Formula & Space group & System & Method & Result \\
\hline
RhNb$_3$ & Fm$\bar{3}$m, #225 & - & BEEF-vdW & lowest q = 0 optical phonon frequency ν$_{opt}$ (minus sign if imaginary) 165.8 1/cm \\
PtCoNi2Si2 & P4mm & on the lattice of PtPdNi2Si2 & PET-OMat-S (machine-learned potential) & lowest q = 0 optical phonon frequency ν$_{opt}$ (minus sign if imaginary) 87.25 1/cm \\
SnSc$_2$CaO$_6$ & R3, #146 & - & DFT-PBEsol & lowest q = 0 optical phonon frequency ν$_{opt}$ (minus sign if imaginary) 168.4 1/cm; average ε$_∞$ 4.436; zero-frequency electronic refractive index (directional average) 2.106; birefringence (n$_e$ − n$_o$) -0.071 \\
CoZr$_2$ & I4/mcm, #140 & - & DFT-r2SCAN & lowest q = 0 optical phonon frequency ν$_{opt}$ (minus sign if imaginary) 86.07 1/cm \\
CdPt$_5$ & P4/mmm, #123 & - & PET-OMat-S (machine-learned potential) & lowest q = 0 optical phonon frequency ν$_{opt}$ (minus sign if imaginary) 45.39 1/cm \\
ZnPtRhMn & F$\bar{4}$3m, #216 & - & PET-OMat-S (machine-learned potential) & lowest q = 0 optical phonon frequency ν$_{opt}$ (minus sign if imaginary) 143.6 1/cm \\
BiTeH & P$\bar{1}$, #2 & - & DFT (LDA) & lowest q = 0 optical phonon frequency ν$_{opt}$ (minus sign if imaginary) 17.95 1/cm \\
ZnLiZr$_2$Sc$_8$ & I4/mmm, #139 & - & DFT-r2SCAN & lowest q = 0 optical phonon frequency ν$_{opt}$ (minus sign if imaginary) 78.04 1/cm \\
ZnPb$_4$S$_3$Se$_2$ & R3m, #160 & - & DFT-HSE06 & lowest q = 0 optical phonon frequency ν$_{opt}$ (minus sign if imaginary) -39.54 1/cm \\
ordered Sn$_{0.3}$Si$_{0.7}$ & R3m, #160 & on the lattice of Ge3Si7 & DFT-r2SCAN & lowest q = 0 optical phonon frequency ν$_{opt}$ (minus sign if imaginary) 27.66 1/cm \\
Ba3Au2Zn2As4 & P-3m1 & +3% uniaxial strain along [1-100] & DFT-PBEsol & lowest q = 0 optical phonon frequency ν$_{opt}$ (minus sign if imaginary) 31.72 1/cm \\
AgPt$_2$Mo & P4/mmm, #123 & - & SevenNet-l3i5 (machine-learned potential) & lowest q = 0 optical phonon frequency ν$_{opt}$ (minus sign if imaginary) 56.31 1/cm \\
SiGe & P3m1 & - & DFT (LDA) & lowest q = 0 optical phonon frequency ν$_{opt}$ (minus sign if imaginary) 57.17 1/cm \\
ordered Mg$_{0.5}$Hg$_{0.5}$S & P3m1, #156 & - & DFT-PBEsol & lowest q = 0 optical phonon frequency ν$_{opt}$ (minus sign if imaginary) 23.18 1/cm \\
Cu$_3$AuMg$_4$ & P4/mmm, #123 & - & PET-MAD-S 1.6 (machine-learned potential) & lowest q = 0 optical phonon frequency ν$_{opt}$ (minus sign if imaginary) 24.76 1/cm \\
RuO2 & P42/mnm & -1.5% biaxial strain in the (001) plane & PET-OMat-S (machine-learned potential) & lowest q = 0 optical phonon frequency ν$_{opt}$ (minus sign if imaginary) 194.1 1/cm \\